First-principles data

formula	symmetry	system	measured	functional	remark	result
orthorhombic zirconium molybdate	-	+1.6% (001) biaxial strain	-	r2SCAN+D3(BJ)-ATM	-	computed smallest direct gap 3.818 eV
Zn4CdS3Te2	#160	+0.75% (11-20) biaxial strain	-	HISS	-	computed smallest direct gap 1.579 eV; energy relative to the unstrained cell 0.975 meV/atom; mean in-plane stress, positive in tension 0.859 GPa
Al4PAs3	#160	at a pressure of 6 GPa	-	evGW0@r2SCAN	-	computed smallest direct gap 2.935 eV
STO (SrTiO3)	#148	+1.5% (10-10) biaxial strain	unstrained SrTiO3 (cubic perovskite, Pm-3m): smallest direct gap 3.75 eV	HISS	-	computed smallest direct gap 6.135 eV
chalcopyrite zinc germanium arsenide	#122	at a pressure of 2 GPa	ZnGeAs2 (I-42d) at ambient pressure: band gap 1.15 eV	HSE	-	computed smallest direct gap 1.184 eV
GaIn3Ag4O8	#164	-	-	PBE0-1/3	-	computed smallest direct gap 4.063 eV
PbSb2O6-type CaSb2O6	P-31m	-	-	mBJ	-	computed smallest direct gap 4.813 eV
AcAlF6	R-3m	at 8 GPa	-	HSE	-	computed smallest direct gap 10.35 eV
tetragonal silver thiogallate	-	-	band gap 2.62 eV (298 K)	DD-r2SCANH	-	computed smallest direct gap 2.612 eV
In4GaPAs4	Imm2	-	-	HISS	-	computed smallest direct gap 1.040 eV
CuAu-ordered AlGaN2	-	-	-	SCAN	-	computed smallest direct gap 3.429 eV
Th2As2Se	P-3m1	-	-	M06-2X	-	computed smallest direct gap 2.688 eV
full-Heusler AlFe2Ta	-	at a pressure of 8 GPa	-	GLLB-SC	-	computed smallest direct gap 0.868 eV
TlNO3	R3m	on the lattice of KNO3	-	HSE12s	-	computed smallest direct gap 4.707 eV
tin sesquioxide (Sn2O3)	#12	-2% (001) biaxial strain	-	evGW0@r2SCAN	-	computed smallest direct gap 3.007 eV
In3AlP2As2	P3m1	-4.5% uniaxial strain along [1-100]	-	MGGAC	-	computed smallest direct gap 1.438 eV
Cs2SrCaBr6	Fm-3m	-	-	GW (G0W0 from HSE06)	-	computed smallest direct gap 6.986 eV
RbB2NbO6	#148	cell parameters taken from KB2NbO6	-	r2SCAN+D3(BJ)-ATM	-	computed smallest direct gap 3.018 eV
GeSi2	#164	at a pressure of 2 GPa	-	GLLB-SC	-	computed smallest direct gap 1.788 eV
IrGaS	Pmn21	-	-	GGA-PBEsol	-	computed smallest direct gap 0.884 eV
double perovskite Ba2YSbO6	Fm-3m	-	-	mBJ	-	computed smallest direct gap 5.276 eV
β-strontium cyanamide	-	-	-	GLLB-SC	-	computed smallest direct gap 7.232 eV
ZnSr2O3	#62	-	-	HSE	-	computed smallest direct gap 4.291 eV
Ga3Al2P2Sb3	R3m	-	-	LDA	doubtful: the gap is so narrow that the bands may be crossed or inverted	computed smallest direct gap 0.125 eV